First-principles data

Compound; Space group; System; Method; Remark; Result
Ni(CH3CH(CH2)CH3)(tmeda)Cl adsorbed on Al-terminated NiAl(100); -; tmeda: tetramethylethylenediamine; rev-vdW-DF2; some starts fell apart, so it may be short-lived; "net Bader charge on the adsorbate -1.34 e; work function change on adsorption (one adsorbate per 1.49 nm²) -1.16 eV; highest harmonic wavenumber of the adsorbate 3142 cm-1"
N solute at the CSL-matched Cu(111)‖Ti(0001) interface; -; one solute atom per 0.66 nm², matched at 4:3 surface cells, rotated by 30°, Ti strained by -0.6% and -0.6%; RPBE; "the same calculation in r2SCAN missed its lab check; an idealized interface, with no sites tried inside the Ti; a lower, rearranged form isn't counted; the conductor would break within itself first"; Rice-Wang change in the work of separation per solute atom (negative if embrittling) (solute on the Ti fracture surface) -0.93 eV
Os3(CO)10ClH crystal; -; molecular crystal, space group P-1, 2 formula units per primitive cell; PBE0-D4//rev-vdW-DF2; the same calculation in rev-vdW-DF2 missed its lab check on differences between like compounds; "static sublimation energy (no vibrations) 112.5 kJ/mol; sublimation enthalpy at 298 K 107.9 kJ/mol; D4 dispersion part of the static sublimation energy 128.8 kJ/mol"
OH-terminated amorphous SiO2 (4.1 OH nm⁻²); -; "Cl atom (in Cl4W; bonded to W; one of 4 alike) of the adsorbed product of the step O-H* + O-WCl5* → (O)2WCl4* + HCl (earlier: WCl6 binds at O-H and loses Cl as HCl), coverage 0.69 per nm²"; r²SCAN on r²SCAN+rVV10 geometries; "one small patch, and a learned potential made the glass; the surface is metastable, as it has a lower form; the product may have lower forms; less sure, as electrons probably drifted into a level that the hole pulls down"; "Bader charge of Cl (with the core hole, counting its charge) 0.11 e; adsorbate's gain of Bader electrons with the core hole (which overstates the charge transfer) 0.24"
corundum (Al2O3); -; Cd substituting for Al (CdAl), charge 0, spin 1/2, about C1 symmetry, nucleus: O with 3 Al at 1.81 to 1.93 Å and 1 Cd at 2.06 Å, 2.99 Å from the atom with the most spin; HSE; -; "isotropic ¹⁷O hyperfine coupling a -3.84 MHz; axial ¹⁷O hyperfine coupling b (A∥ = a + 2b) -9.58 MHz; quadrupole coupling eQVzz/h of ¹⁷O 2.12 MHz; field-gradient asymmetry η 0.42; net spin on the atom (in its Voronoi cell) 0.051 electrons; net s spin on the atom (in its PAW sphere) 0.001 electrons"
Si/C co-substituted B1-Al0.67Sc0.33N (Si on 4.17% of cation sites, C on 4.17% of anion sites); -; stress-free, one quasi-random Al30Sc16Si2C2N46 cell; DFT-LDA; the same calculation in HSE06 missed its lab check; calculated band gap (counting any defect levels) 1.1 eV
amorphous InGaZnO4 with an amorphous Al2O3 overlayer; -; "O vacancy with added 2 H (charge +4; 1.9 Å into the amorphous InGaZnO4 from the interface; nearest its centre are Ga at 1.2 Å, O at 1.3 Å and H at 1.5 Å) in a stack"; PBEsol on HSE06 geometries; "atoms' shifts narrowly missed their lab check; one small model of the interface; includes a wider rearrangement of the stack; atoms move off their sites; the passivant doesn't stay bonded at the defect"; "initial-state Ga 2p binding-energy shift caused by the defect (one atom 3.2 Å from the defect's centre) 0.85 eV; initial-state Ga 2p binding-energy shift caused by the defect (one atom 3.3 Å from the defect's centre) 0.98 eV; initial-state O 1s binding-energy shift caused by the defect (one atom 3.3 Å from the defect's centre) 0.03 eV; initial-state Zn 2p binding-energy shift caused by the defect (one atom 3.3 Å from the defect's centre) 0.60 eV; initial-state Al 2p binding-energy shift caused by the defect (one atom 3.5 Å from the defect's centre) 1.54 eV; initial-state Ga 2p binding-energy shift caused by the defect (one atom 3.6 Å from the defect's centre) 0.74 eV"
reaction Co(iPr-amd)2* → Co(CH3CH(CH3)NC(CH2)NCH(CH3)CH3)(iPr-amd)* + H* on Si-terminated CoSi2(111) precovered with 6.1 Co per nm²; -; 1.49 nm² cell, iPr-amd: N,N'-diisopropylacetamidinate; rev-vdW-DF2; "this method missed its lab check on clean surfaces' barriers; the program warned about an electronic state; the clean surface was searched harder than the layer; it binds differently on the clean surface"; energy of the transition state less that on the clean surface, both relative to the gas -1.20 eV
4H-SiC; -; B–C defect pair (BSi–CSi), 4H polytype, charge 0, C1 symmetry, local vibrational mode: the 4th highest of 5 found about its light atoms, in a phonon gap; r²SCAN; "its lab check passed, but had no case like this; further local modes may be missing"; isotope shift of the harmonic wavenumber (¹³C in place of ¹²C at the defect's C) -3.1 cm-1
bare Ir(111); -; ordered monolayer of the thiol C11H22S (R-SH → RS* + ½ H2, R = undec-10-enyl), 3.93 molecules per nm², 1 per cell; rev-vdW-DF2; "this kind of calculation missed its lab check; such tilts were far too large"; tilt of the tails from the surface normal 47 degrees
H_O (one H on an O site) in amorphous In-Sn-Zn oxide with In:Sn:Zn = 4:1:1; -; -; r²SCAN; "a learned potential made the glass; not checked against measurements; in r2SCAN it would probably ionise first at some sites"; "standard deviation over sites of the lowest single-hop barrier (charge +1, H moves among the metals) 0.66 eV; standard deviation over sites of the lowest single-hop barrier (charge +1, from H on metal to a hydroxyl) 0.38 eV"
aqueous cleavage of the Si-N bond of Si(SiH3)(NH2)2-NHSiH3 (a cluster model of silicon-rich nitride) by HF with H3O⁺; -; 3 further explicit waters, etchant at 1 mol/L, its parts already together, associative path; LC-ωPBE-D3(BJ)/SMD//B3LYP-D4; "this method missed its lab check; the change with temperature is unreliable; probably overstates the barrier, as another protonated group would leave first; ωB97M-V's Si-N barriers are far below those from measured etch rates"; log10 of the Eyring rate per bond in s⁻¹ (80 °C, 1 mol/L of preassociated etchant) 7.1
splitting of adsorbed PH3 into adsorbed PH2 and one hydrogen adatom on the silicon-terminated (10-11) plane of hexagonal MoSi2; -; -; RPBE//rev-vdW-DF2; "not checked against measurements; the surface itself rearranges"; reaction energy (each species adsorbed separately) -0.79 eV
In-Ga-Zn oxide (amorphous, 1:2:1 metal atomic ratio); -; "O atom (bonded to 1 In, 2 Ga and 1 Zn; 3.01 Å from the defect) at an O vacancy holding one H (charge +1; as H on metal; the missing O was bonded to 1 In and 2 Ga; nearest metals Ga at 1.9 Å, In at 2.1 Å, Ga at 2.4 Å, Zn at 2.8 Å and In at 3.6 Å)"; r²SCAN; "such values missed their lab check; a learned potential made the glass"; "quadrupole coupling C_Q of ¹⁷O -1.98 MHz; field-gradient asymmetry η 0.63"
Mo; Im-3m; ordered alloy with Ti on 1 of 16 Mo sites, neutral Mo15Ti cell of symmetry Pm-3m, in tension along [100], other stresses relaxed; RPBE; -; "true tensile stress (at 13.9% tensile strain) 27.3 GPa; true tensile stress (at 15% tensile strain) 27.3 GPa; true tensile stress (at 16.2% tensile strain) 26.7 GPa; true tensile stress (at 17.5% tensile strain) 25.6 GPa"
diamond cubic Si; Fd-3m; Se on Si's site next to Zn on Si's site, net spin 1 μB at charge +1 and 0 μB at charge 0; HISS; such values missed their lab check; "vertical emission energy if radiative (electron capture at charge +1) 1.08 eV; vertical photoionization energy (hole release from charge +1) 0.34 eV"
substrate-free ZrO2 film with a thickness of 6 cation layers, cut parallel to the (100) plane of the polar Pca21 crystal; -; polar axis c, 1×2 cell, bare, doped with 2 Ga for Zr and 1 O vacancy per 51 Å² cell, dopants in the outermost cation layer; LDA on r²SCAN+rVV10 geometries; "the same calculation in r2SCAN+rVV10 missed its lab check; the doped film is only metastable; the doped film is only metastable with the dopants in the middle"; segregation energy from the film's middle (negative if favorable) -1.192 eV per Ga
decomposition of WO2Cl2* to WO2Cl* + Cl* over silicon-terminated tetragonal WSi2(112) with preadsorbed tungsten (18.5 atoms/nm²); -; 1.24 nm² cell; optB88-vdW//rev-vdW-DF2; "the same calculation in rev-vdW-DF2 missed its lab check on clean surfaces' barriers; the surface itself rearranges; the layer is metastable"; energy of the transition state relative to the gas-phase reactant -7.47 eV
gas-phase proton-transfer reaction MoO2(CH3O)Br + CH3OH → MoO2(CH3O)2 + HBr; -; -; transition-state theory with Eckart tunneling on r²SCAN-D4//ωB97X-D3(BJ); the same calculation in ωB97M-V missed its lab check on rates; "log10 of the rate constant in cm³ molecule⁻¹ s⁻¹ (100 °C, high-pressure limit) -17.1; log10 of the rate constant in cm³ molecule⁻¹ s⁻¹ (200 °C, high-pressure limit) -16.6; log10 of the rate constant in cm³ molecule⁻¹ s⁻¹ (300 °C, high-pressure limit) -16.3; log10 of the rate constant in cm³ molecule⁻¹ s⁻¹ (400 °C, high-pressure limit) -16.0"
clean (10-10) surface of β-Si3N4; -; "surface Si atom (bonded to 3 N, and to Br of the adsorbate; 0.2 Å above the adsorbate-free surface's top heavy atom) beside intact adsorbed HBr, coverage 0.76 per nm²"; r²SCAN+rVV10; at best metastable, as a reacted form is lower; "shortest bond length Si-N 1.65 Å; longest bond length Si-N 1.67 Å; bond length Si-Br (to the adsorbate) 2.63 Å"
tetragonal CuAl2; I4/mcm, tetragonal; C16 structure, in tension along [110], other stresses relaxed; r²SCAN; "the structure may change to another form before the highest stress; past the first instability in r2SCAN"; "lowest phonon frequency (over a small supercell's wavevectors without the translations, negative if imaginary, at 15% tensile strain) -0.84 THz; lowest phonon frequency (over a small supercell's wavevectors without the translations, negative if imaginary, at 22.5% tensile strain) -2.07 THz"
monoclinic ZrO2; P21/c; C on O's site, on the O site with 3 Zr neighbours at a mean 2.09 Å, net spin 2 μB at charge +2 and 1 μB at charge +1, in a metastable form at charge +2; DD-r²SCAN; "one charge is never the lowest (negative U); such values missed their lab check"; "vertical emission energy if radiative (electron capture at charge +2) 1.85 eV; vertical photoionization energy (electron release from charge +1) 3.86 eV"
reaction Sc(N(CH3)2)3* → Sc(CH3NCH2)(N(CH3)2)2* + H* on Al/Sc-terminated Al3Sc(111) precovered with 5.4 C2H5 per nm²; -; 2.03 nm² cell; harmonic transition-state theory on RPBE//rev-vdW-DF2; "the barrier may be too high, as the path starts above the reactants' lowest state; may be too fast, as any rise to the separated fragments isn't counted"; log10 of the reaction probability per collision from the gas (300 °C, if the layer doesn't block it) -24.3
HfO2(001) (monoclinic, fluorinated, bridging F: 7.6 nm⁻²); -; "C atom (bonded to 3 H and C; C-C 1.54 Å) of intact adsorbed ZnEt2, coverage 0.95 per nm²"; PBEsol ΔSCF on r²SCAN+rVV10 geometries; "not checked against measurements; one of several forms of this termination; the surface is metastable, as it has a lower form"; core-level C 1s binding-energy shift (relative to C bonded to 3 H and C in gaseous ZnEt2) -0.52 eV
the first transition state in the aqueous oxidation of the Si-Si bond of SiH(OH)-SiH2 in the ring SiH(OH)(SiH2)5 (a cluster model of amorphous silicon) by HO2⁻; -; "3 further explicit waters, etchant at 1 mol/L, multistep oxidation; at this point: Si-O forms"; B3LYP-D4/C-PCM; -; "Si-Si distance (bond to the leaving group) 2.348 Å; magnitude of the imaginary frequency 63 cm-1; Si-O distance (forming bond) 2.491 Å; angle between the forming bond and the bond to the leaving group 79 degrees"
reduced-density amorphous InGaZnO4 (ρ = 5.53 g cm⁻³); -; "In atom (neighbours O at 2.09, 2.10, 2.10, 2.20 and 2.24 Å; nearest metal In at 3.12 Å; 5.58 Å from the defect) at an O vacancy with one H 2.6 Å away (charge 0; as H on metal; the missing O was bonded to 1 Ga and 3 Zn; the metals nearest to the vacant site are Ga at 2.0 Å, Zn at 2.3 Å, Zn at 2.6 Å, Zn at 2.8 Å and Zn at 3.3 Å)"; HSE06 on r²SCAN geometries; "a learned potential made the glass; the structure isn't a minimum in HSE06; it may ionize in a larger cell; this form is never the stable one in HSE06"; "net s spin on the atom (in its PAW sphere) 0.003 electrons; net p spin on the atom (in its PAW sphere) 0.001 electrons; net d spin on the atom (in its PAW sphere) 0.000 electrons"
TiN; Fm-3m, cubic; ordered alloy with carbon at a site fraction x = 1/8 on the nitrogen sublattice, neutral Ti8N7C cell of symmetry Fm-3m, in tension along [100], other stresses relaxed; r²SCAN; -; "transverse strain (perpendicular to the load and to [010], at 1% tensile strain) -0.2 %; transverse strain (perpendicular to the load and to [010], at 2.5% tensile strain) -0.4 %; transverse strain (perpendicular to the load and to [010], at 5% tensile strain) -0.8 %; transverse strain (perpendicular to the load and to [010], at 7.5% tensile strain) -1.2 %; transverse strain (perpendicular to the load and to [010], at 10% tensile strain) -1.5 %; transverse strain (perpendicular to the load and to [010], at 12.5% tensile strain) -1.9 %"
Sb_Ta substitutional defect in amorphous Ni50Ta50; -; mean over sites; PBEsol on r²SCAN geometries; "not checked against measurements; a learned potential made the glass; only 2 sites gave a value; sites were chosen for an easy hop of the host's atom"; "binding energy to a neighbouring Ta vacancy (positive if they attract) 0.62 eV; barrier to hop into a neighbouring Ta vacancy 0.38 eV"
wurtzite AlN; P63mc; Ti on Al's site next to interstitial H, net spin 1 μB at charge +1 and 0 μB at charge 0, in a metastable form at charge 0; HISS; "one charge is never the lowest (negative U); a lower electronic state was found; such values missed their lab check"; "relaxation energy (charge +1, from the geometry of charge 0) 0.84 eV; Huang Rhys factor (charge +1, from the geometry of charge 0) 11; effective phonon energy (charge +1, along the +1/0 configuration coordinate) 65 meV; relaxation energy (charge 0, from the geometry of charge +1) 0.79 eV; Huang Rhys factor (charge 0, from the geometry of charge +1) 11; effective phonon energy (charge 0, along the +1/0 configuration coordinate) 61 meV"
Ir(CH3)3F3 + Al(CH3)3 → Ir(CH3)4F2 + Al(CH3)2F ligand-exchange transition state in the gas phase; -; doublet path; ωB97X-D3(BJ); -; "magnitude of the imaginary frequency 66 cm-1; total Hirshfeld charge on the first reactant's atoms 0.28 e; net spin population on the first reactant's atoms 1.00"
Ge(100)-(2×1):H with one H bonded to each Ge of every dimer; -; "band of the N-C stretch of CH2 bonded to C and N (mixed with the rock of CH3 bonded to N; the higher in wavenumber of 2 such; one mode per cell) at the reacting site after the step Ge-H* + Hf(NEtMe)4 → Ge-Hf(NEtMe)3* + HNEtMe, 1.3 nm² cell"; r²SCAN+rVV10; the product may have lower forms; "mean length of the stretching bonds 1.447 Å; Cartesian force constant between the bond's two atoms (along the bond) 19.8 eV/Å²; share of the named motion in the band 34 %"
sublimation 1/2 Yb2(dme)2(C3HF6O)6(s) → YbC13F18H13O5(g) (C3HF6O has SMILES [O-]C(C(F)(F)F)C(F)(F)F); -; molecular crystal, space group P21/c, 2 formula units per primitive cell, an ordered model of a disordered crystal; PBE0-D4//rev-vdW-DF2; the same calculation in rev-vdW-DF2 missed its lab check on differences between like compounds; "static sublimation energy (no vibrations) 161.8 kJ/mol; sublimation enthalpy at 298 K (estimated as the static energy minus 2RT) 156.9 kJ/mol"